{"compound": "Y4GaGeN", "space_group": "Cmcm", "method": "DFT (r2SCAN)", "nearest neighbours (Y–N) [Å]": 2.29, "nearest neighbours (Y–Ga) [Å]": 2.97, "nearest neighbours (Y–Ge) [Å]": 2.98}
{"compound": "TiPd5Cu4", "space_group": "P4/mmm", "method": "DFT (r2SCAN)", "nearest neighbours (Pd–Cu) [Å]": 2.58, "nearest neighbours (Ti–Pd) [Å]": 2.63}
{"compound": "C12H6Br2Cu2FeN8", "space_group": "C2/c", "method": "r²SCAN+rVV10", "nearest neighbours (C–H) [Å]": 1.08, "nearest neighbours (C–N) [Å]": 1.17, "nearest neighbours (Cu–C) [Å]": 1.88, "nearest neighbours (C–Br) [Å]": 1.88, "nearest neighbours (Fe–N) [Å]": 1.90}
{"compound": "Ba5In2Sn", "space_group": "I4/mcm", "method": "DFT (r2SCAN)", "nearest neighbours (In–In) [Å]": 2.82, "nearest neighbours (Ba–In) [Å]": 3.68, "nearest neighbours (Ba–Sn) [Å]": 3.79}
{"compound": "K2TeCl5", "space_group": "Cmcm", "method": "r²SCAN+rVV10", "nearest neighbours (Te–Cl) [Å]": 2.50, "nearest neighbours (K–Cl) [Å]": 3.05}
{"compound": "Sc2HfSi2", "space_group": "P4/mbm", "method": "DFT (r2SCAN)", "nearest neighbours (Si–Si) [Å]": 2.48, "nearest neighbours (Sc–Si) [Å]": 2.77, "nearest neighbours (Hf–Si) [Å]": 2.78}
{"compound": "Y8NTe4Se3", "space_group": "R-3m", "method": "r²SCAN+rVV10", "nearest neighbours (Y–N) [Å]": 2.51, "nearest neighbours (Y–Se) [Å]": 2.80, "nearest neighbours (Y–Te) [Å]": 3.06}
{"compound": "Sr3Ag2Bi4", "space_group": "C2/m", "method": "r²SCAN+rVV10", "nearest neighbours (Ag–Bi) [Å]": 2.90, "nearest neighbours (Sr–Ag) [Å]": 3.30, "nearest neighbours (Sr–Bi) [Å]": 3.41}
{"compound": "CeGdO2Br2", "space_group": "P4mm", "method": "r²SCAN+rVV10", "nearest neighbours (Gd–O) [Å]": 2.28, "nearest neighbours (Ce–O) [Å]": 2.34, "nearest neighbours (Ce–Br) [Å]": 3.21, "nearest neighbours (Gd–Br) [Å]": 3.22}
{"compound": "CsTl2PuBr6", "space_group": "P21/c", "method": "r²SCAN+U", "nearest neighbours (Pu–Br) [Å]": 2.88, "nearest neighbours (Tl–Br) [Å]": 3.27, "nearest neighbours (Cs–Br) [Å]": 3.50}
{"compound": "Cs2Cu2HfS4", "space_group": "C2/m", "method": "DFT (r2SCAN)", "nearest neighbours (Cu–S) [Å]": 2.32, "nearest neighbours (Hf–S) [Å]": 2.57, "nearest neighbours (Cs–S) [Å]": 3.40}
{"compound": "Sc5Mg2Pd2Ga", "space_group": "P4/mbm", "method": "DFT (r2SCAN)", "nearest neighbours (Sc–Pd) [Å]": 2.67, "nearest neighbours (Sc–Ga) [Å]": 2.87, "nearest neighbours (Mg–Pd) [Å]": 3.09}
{"compound": "RbTl2BSe3", "space_group": "P21/m", "method": "r²SCAN+rVV10", "nearest neighbours (B–Se) [Å]": 1.95, "nearest neighbours (Tl–Se) [Å]": 3.13, "nearest neighbours (Rb–B) [Å]": 3.26}
{"compound": "LaY2InO", "space_group": "P4/mmm", "method": "DFT (r2SCAN)", "nearest neighbours (Y–O) [Å]": 2.41, "nearest neighbours (La–O) [Å]": 2.52, "nearest neighbours (La–In) [Å]": 3.41}
{"compound": "Cs2SbHCl6", "space_group": "Cm", "method": "r²SCAN+rVV10", "nearest neighbours (H–Cl) [Å]": 1.50, "nearest neighbours (Sb–Cl) [Å]": 2.44, "nearest neighbours (Cs–Cl) [Å]": 3.60}
{"compound": "PtCu4Au2", "space_group": "I4/mmm", "method": "DFT (r2SCAN)", "nearest neighbours (Cu–Au) [Å]": 2.63, "nearest neighbours (Pt–Cu) [Å]": 2.63}
{"compound": "ScGa6", "space_group": "P4/nbm", "method": "DFT (r2SCAN)", "nearest neighbours (Ga–Ga) [Å]": 2.37, "nearest neighbours (Sc–Ga) [Å]": 2.95}
{"compound": "Co2ZrGa Heusler alloy", "method": "DFT (r2SCAN)", "nearest neighbours (Co–Ga) [Å]": 2.63, "nearest neighbours (Co–Zr) [Å]": 2.63}
{"compound": "Mn2TiV3(PO4)6", "space_group": "P1", "method": "r²SCAN+U", "nearest neighbours (P–O) [Å]": 1.50, "nearest neighbours (V–O) [Å]": 1.85, "nearest neighbours (Ti–O) [Å]": 1.86, "nearest neighbours (Mn–O) [Å]": 2.19}
{"compound": "RbCuZrTe3", "space_group": "P21/m", "method": "r²SCAN+rVV10", "nearest neighbours (Cu–Te) [Å]": 2.61, "nearest neighbours (Zr–Te) [Å]": 2.81, "nearest neighbours (Rb–Te) [Å]": 3.58}
{"compound": "Sr2MgIr3Sb4", "space_group": "P-4m2", "method": "DFT (r2SCAN)", "nearest neighbours (Ir–Sb) [Å]": 2.62, "nearest neighbours (Mg–Sb) [Å]": 2.78, "nearest neighbours (Sr–Sb) [Å]": 3.48}
{"compound": "LaCdSnH", "space_group": "P4/nmm", "method": "DFT (r2SCAN)", "nearest neighbours (La–H) [Å]": 2.53, "nearest neighbours (Cd–Sn) [Å]": 2.94}
{"compound": "La2Y3In4", "space_group": "P21/c", "method": "DFT (r2SCAN)", "nearest neighbours (In–In) [Å]": 2.94, "nearest neighbours (Y–In) [Å]": 3.13, "nearest neighbours (La–In) [Å]": 3.33}
{"compound": "C30H26F8S2", "space_group": "P-1", "method": "r²SCAN+rVV10", "nearest neighbours (C–H) [Å]": 1.08, "nearest neighbours (C–F) [Å]": 1.33, "nearest neighbours (C–C) [Å]": 1.38, "nearest neighbours (C–S) [Å]": 1.72}
{"compound": "ScMo2Al4", "space_group": "I4/mmm", "method": "DFT (r2SCAN)", "nearest neighbours (Al–Al) [Å]": 2.59, "nearest neighbours (Mo–Mo) [Å]": 2.65, "nearest neighbours (Sc–Al) [Å]": 2.84}
{"compound": "C10H10N2S6Zn", "space_group": "C2/c", "method": "r²SCAN+rVV10", "nearest neighbours (H–C) [Å]": 1.08, "nearest neighbours (N–C) [Å]": 1.34, "nearest neighbours (N–Zn) [Å]": 2.05, "nearest neighbours (S–S) [Å]": 2.05}
{"compound": "La2YAg2", "space_group": "P21/m", "method": "DFT (r2SCAN)", "nearest neighbours (Ag–Ag) [Å]": 2.94, "nearest neighbours (Y–Ag) [Å]": 2.96, "nearest neighbours (La–Ag) [Å]": 3.19}
{"compound": "Mg3GaAs3", "space_group": "Pnma", "method": "DFT (r2SCAN)", "nearest neighbours (Ga–As) [Å]": 2.46, "nearest neighbours (Mg–As) [Å]": 2.61}
{"compound": "Y3ZrPt12", "space_group": "P4/mmm", "method": "DFT (r2SCAN)", "nearest neighbours (Pt–Pt) [Å]": 2.82, "nearest neighbours (Zr–Pt) [Å]": 2.82, "nearest neighbours (Y–Pt) [Å]": 2.88}
{"compound": "Ti4CoPd3", "space_group": "P4/mmm", "method": "DFT (r2SCAN)", "nearest neighbours (Ti–Co) [Å]": 2.56, "nearest neighbours (Ti–Pd) [Å]": 2.75}
{"compound": "Cs6Au2H3Cl", "space_group": "C2/m", "method": "r²SCAN+rVV10", "nearest neighbours (Au–Au) [Å]": 2.93, "nearest neighbours (Cs–H) [Å]": 2.96, "nearest neighbours (Cs–Cl) [Å]": 3.41}
{"compound": "Ca3CoGa3Ge2", "space_group": "P-62m", "method": "DFT (r2SCAN)", "nearest neighbours (Co–Ga) [Å]": 2.67, "nearest neighbours (Ga–Ge) [Å]": 2.75, "nearest neighbours (Ca–Co) [Å]": 2.91}